Calculated properties

| Formula | Symmetry | Case | Functional | Remark | Result |
|---|---|---|---|---|---|
| fcc nickel | - | Cu$_{Ni}$-V$_{Ni}$ complex, in the energetically most favorable arrangement on its migration route | GGA-PBEsol | - | site-projected magnetic moment at the solute, μ$_{solute}$ 0.0 μB; defect-induced change in total magnetic moment -1.4 μB |
| rocksalt titanium(III) nitride | #225 | Mn$_{Ti}$ center | GGA-PBEsol | not checked against measurements | site-projected magnetic moment at the solute, μ$_{solute}$ 3.1 μB; defect-induced change in total magnetic moment 3.5 μB; biaxial strain coefficient of the formation energy, (001) plane, tensile strain positive 10 meV/%; formation energy change per unit tensile strain under [100] uniaxial stress 4 meV/% |
| hcp cobalt metal | #194 | Mg$_{Co}$-V$_{Co}$ complex, in the energetically most favorable arrangement on its migration route | GGA-PBEsol | - | site-projected magnetic moment at the solute, μ$_{solute}$ -0.1 μB; defect-induced change in total magnetic moment -3.8 μB |
| fcc copper | - | Cr$_{Cu}$ center | GGA-PBEsol | - | site-projected magnetic moment at the solute, μ$_{solute}$ 3.0 μB; defect-induced change in total magnetic moment 3.8 μB |
| fcc iridium | #225 | Co$_{Ir}$ center | GGA-PBEsol | - | site-projected magnetic moment at the solute, μ$_{solute}$ 1.0 μB; defect-induced change in total magnetic moment 1.2 μB |